We ran r²SCAN on a titanium atom occupying a zirconium lattice site (Ti_Zr) in B1 Be1 Zr1 (space group P-6m2, #187) (substituted fraction x = 1/8) and found that its lattice constant a is 3.396 Å, its lattice constant c is 3.463 Å, its mean distance from the doped site to its 12 nearest neighbours is 2.583 Å and its change in volume per atom is -1.937 %.

When Ba1 C1 Cl1 Hf1(11-20) (space group R3m, #160) (thickness t = 3.6 Å) is calculated with GGA-PBE, the mean distance to the nearest neighbour is 2.376 Å, the distance between the film's outermost nuclei is 2.946 Å and the shortest distance between two atoms is 2.046 Å.

When Bi2 Nb1 O8 V1(100) (space group I-4m2, #119) (thickness t = 11.1 Å) is calculated with GGA-PBEsol, the ionization energy is 7.2 eV.

When Al1 B2 P3(11-20) (space group P3m1, #156) (thickness t = 3.4 Å) is calculated with GGA-PBEsol, the electron affinity is 4.2 eV.

We ran r²SCAN on ordered In0.25Ga0.75As0.75Sb0.25 (space group Cm, #8) and found that its theoretical band gap is 0.0 eV.

When As substituting for Se (next to 1 Hg and 3 Mg) in HgMg3S2Se2 (space group P3m1) (12.5% As) is calculated with GGA-PBEsol (remark: doubtful: the moment doesn't fit the electron count, so bands are partly filled on this k-mesh), the theoretical widest gap near the Fermi level is 0.746 eV and the theoretical gap between filled and empty levels is 0.000 eV.

We ran GGA-PBEsol on a niobium atom occupying a titanium lattice site (Nb_Ti) in Cu1 Na2 S4 Ti1 (space group P-6m2, #187) (substituted fraction x = 1/4) (remark: doubtful) and found that its density of states within about 0.4 eV of the Fermi level is 0.519 states/eV per atom.

When beta-Co(110) (thickness t = 8.6 Å) is calculated with GGA-PBEsol, the work function is 4.6 eV. Measurements on Co (fcc, Fm-3m) find a work function of 5 eV.